At the HSE06 on r2SCAN geometries level, heavily O-doped Si<sub>3</sub>Ge (P-4m2) with 6.25% substitution on the Ge sublattice (7.5×10²⁰ cm⁻³) (ordered alloy, periodic array of neutral dopants, at the undoped r2SCAN lattice, site symmetry mm2, no spin-orbit coupling) (remark: not checked against measurements) shows a calculated mean energy of the impurity band in the gap (above the valence band edge) of 1.01 eV, a calculated bottom of the impurity band in the gap (above the valence band edge) of 0.79 eV, a calculated top of the impurity band in the gap (above the valence band edge) of 1.23 eV, a filling of the impurity band in the gap of 0.0 %, a share on O of the impurity band in the gap of 1 % and a share on O's neighbors of the impurity band in the gap of 43 %.
According to HSE06 on r2SCAN geometries, the F-43m SiGe host with oxygen incorporated at 3.12% of the silicon lattice positions (7.3×10²⁰ cm⁻³) (ordered alloy at its undoped r2SCAN lattice constants, regularly spaced neutral dopants with local 3m symmetry, without spin-orbit effects) (remark: not checked against measurements; another form is close in energy, and other methods may prefer it) has a calculated mean energy of the impurity band in the gap (above the valence band edge) of 1.04 eV, a calculated bottom of the impurity band in the gap (above the valence band edge) of 0.58 eV, a calculated top of the impurity band in the gap (above the valence band edge) of 1.19 eV, a filling of the impurity band in the gap of 0.0 %, a share on O of the impurity band in the gap of 5 % and a share on O's neighbors of the impurity band in the gap of 44 %.
At the TASK on r2SCAN geometries level, In2O3 (Ia-3) with Br on 2.08% of the O sites (9.5×10²⁰ cm⁻³) (periodic array of neutral dopants, at the undoped r2SCAN lattice, no spin-orbit coupling) (remark: not checked against measurements) shows a calculated mean energy of the impurity band in the gap (above the valence band edge) of 0.12 eV, a calculated bottom of the impurity band in the gap (above the valence band edge) of 0.08 eV, a calculated top of the impurity band in the gap (above the valence band edge) of 0.14 eV, a filling of the impurity band in the gap of 100 %, a share on Br of the impurity band in the gap of 9 % and a share on Br's neighbors of the impurity band in the gap of 2 %.
At the TASK on r2SCAN geometries level, ZnO (P63mc) with Pb on 2.78% of the Zn sites (1.2×10²¹ cm⁻³) (periodic array of neutral dopants, at the undoped r2SCAN lattice, no spin-orbit coupling) (remark: not checked against measurements) shows a calculated mean energy of the impurity band in the gap (above the valence band edge) of 0.57 eV, a calculated bottom of the impurity band in the gap (above the valence band edge) of 0.36 eV, a calculated top of the impurity band in the gap (above the valence band edge) of 0.62 eV, a filling of the impurity band in the gap of 100 %, a share on Pb of the impurity band in the gap of 22 % and a share on Pb's neighbors of the impurity band in the gap of 57 %.
According to TASK on r2SCAN geometries, Si:Mg (Fd-3m, 3.12 at.% substitutional, N_Mg = 1.5×10²¹ cm⁻³) (without spin-orbit coupling, periodic arrangement of neutral dopant atoms, undoped bulk r2SCAN cell dimensions) (remark: not checked against measurements; its carriers are neither clearly free nor bound; the valence band edge is ill-defined) has a calculated mean energy of the impurity band in the gap (above the valence band edge) of 0.15 eV, a calculated bottom of the impurity band in the gap (above the valence band edge) of -0.16 eV, a calculated top of the impurity band in the gap (above the valence band edge) of 0.53 eV, a filling of the impurity band in the gap of 38 %, a share on Mg of the impurity band in the gap of 5 % and a share on Mg's neighbors of the impurity band in the gap of 36 %.
At the HSE06 on r2SCAN geometries level, SiGe (F-43m) with O on 6.25% of the Ge sites (1.5×10²¹ cm⁻³) (ordered alloy, periodic array of neutral dopants, at the undoped r2SCAN lattice, site symmetry mm2, no spin-orbit coupling) (remark: not checked against measurements; the host is distorted throughout the cell; the valence band edge is ill-defined) shows a calculated mean energy of the impurity band in the gap (above the valence band edge) of 0.79 eV, a calculated bottom of the impurity band in the gap (above the valence band edge) of 0.59 eV, a calculated top of the impurity band in the gap (above the valence band edge) of 1.11 eV, a filling of the impurity band in the gap of 0.0 %, a share on O of the impurity band in the gap of 1 % and a share on O's neighbors of the impurity band in the gap of 42 %.
At the TASK on r2SCAN geometries level, the F-43m BP host with cadmium incorporated at 1.56% of the boron lattice positions (6.7×10²⁰ cm⁻³) (without spin-orbit coupling, periodic arrangement of neutral dopant atoms, undoped bulk r2SCAN cell dimensions) (remark: not checked against measurements; its carriers are neither clearly free nor bound; the valence band edge is ill-defined) shows a calculated mean energy of the impurity band in the gap (above the valence band edge) of 0.12 eV, a calculated bottom of the impurity band in the gap (above the valence band edge) of -0.10 eV, a calculated top of the impurity band in the gap (above the valence band edge) of 0.38 eV, a filling of the impurity band in the gap of 76 %, a share on Cd of the impurity band in the gap of 13 % and a share on Cd's neighbors of the impurity band in the gap of 27 %.
At the TASK on r2SCAN geometries level, Bi-doped AlN (P63mc, 2.78% of N sites substituted, 1.3×10²¹ cm⁻³) (without spin-orbit coupling, periodic arrangement of neutral dopant atoms, undoped bulk r2SCAN cell dimensions) (remark: not checked against measurements) shows a calculated mean energy of the impurity band in the gap (above the valence band edge) of 2.06 eV, a calculated bottom of the impurity band in the gap (above the valence band edge) of 1.81 eV, a calculated top of the impurity band in the gap (above the valence band edge) of 2.46 eV, a filling of the impurity band in the gap of 100 %, a share on Bi of the impurity band in the gap of 46 % and a share on Bi's neighbors of the impurity band in the gap of 13 %.
At the r2SCAN level, GaSb (F-43m) with O on 3.12% of the Sb sites (5.5×10²⁰ cm⁻³) (periodic array of neutral dopants, at the undoped r2SCAN+rVV10 lattice, site symmetry 3m, no spin-orbit coupling) (remark: not checked against measurements; another form is close in energy, and other methods may prefer it; its carriers are neither clearly free nor bound) shows a calculated mean energy of the impurity band in the gap (above the valence band edge) of 0.46 eV, a calculated bottom of the impurity band in the gap (above the valence band edge) of 0.00 eV, a calculated top of the impurity band in the gap (above the valence band edge) of 0.68 eV, a filling of the impurity band in the gap of 50 %, a share on O of the impurity band in the gap of 5 % and a share on O's neighbors of the impurity band in the gap of 26 %.
At the TASK on r2SCAN geometries level, Ge:S (Fd-3m, 3.12 at.% substitutional, N_S = 1.4×10²¹ cm⁻³) (periodic charge-neutral doping, pristine r2SCAN lattice constants, SOC not included, using the L-valley conduction band edge) (remark: not checked against measurements; its carriers are neither clearly free nor bound) shows a calculated mean energy of the impurity band in the gap (above the valence band edge) of 0.91 eV, a calculated bottom of the impurity band in the gap (above the valence band edge) of 0.16 eV, a calculated top of the impurity band in the gap (above the valence band edge) of 1.19 eV, a filling of the impurity band in the gap of 93 %, a share on S of the impurity band in the gap of 13 % and a share on S's neighbors of the impurity band in the gap of 39 %.
According to HSE06 on r2SCAN+rVV10 geometries, 2H-MoS2 (P63/mmc) with Ti on 4.17% of the Mo sites (7.7×10²⁰ cm⁻³) (bulk layered crystal, periodic array of neutral dopants, at the undoped r2SCAN+rVV10 lattice, no spin-orbit coupling) (remark: not checked against measurements; the valence band edge is ill-defined) has a calculated mean energy of the impurity band in the gap (above the valence band edge) of 0.08 eV, a calculated bottom of the impurity band in the gap (above the valence band edge) of 0.01 eV, a calculated top of the impurity band in the gap (above the valence band edge) of 0.28 eV, a filling of the impurity band in the gap of 0.0 %, a share on Ti of the impurity band in the gap of 12 % and a share on Ti's neighbors of the impurity band in the gap of 12 %.